Within HISS, an ordinary Si–O bond near the interface between the SiO$_{2}$ film and the polar surfaces of GaN (1.3 Å into the amorphous SiO2 from interface 1, the Ga face, (0001), of GaN against SiO2, total charge 0, reaction: among the atoms of Si-O + HCl, a step that breaks O-H and forms O-H) (remark: one path at one site in one model; a more direct path may be much lower; not checked against measurements) is found to have an energy of the transition state with respect to the neutral site plus free HCl of -0.02 eV. Within r2SCAN+rVV10, V_O near the SiO$_{2}$/Si$_{0.75}$Ge$_{0.25}$(001) interface, Si$_{0.75}$Ge$_{0.25}$ strained to Si (0.9 Å into the Si0.75Ge0.25 from interface 1, total charge 0, reaction: Si-Si + HCl → Si-Cl + H-Si) (remark: one path at one site in one model; an end point may not be fully relaxed; more than one step, with one saddle converged; not checked against measurements) is found to have an energy of the transition state with respect to the neutral site plus free HCl of 0.78 eV.